When NaBa11Nd6Zn36 in Imm2 is calculated with GGA-PBEsol, the E_form is -0.23 eV per atom.

When MnPtSb in F-43m is calculated with r²SCAN, the E_form is -0.61 eV per atom.

We ran r²SCAN on VTeI in F-43m and found that its E_form is -0.61 eV per atom.

When high-temperature monoclinic bismuth phosphate is calculated with r²SCAN, the E_form is -2.09 eV per atom. Measurements on BiPO4 (monoclinic, P21/c) find a formation enthalpy of -1173 kJ/mol.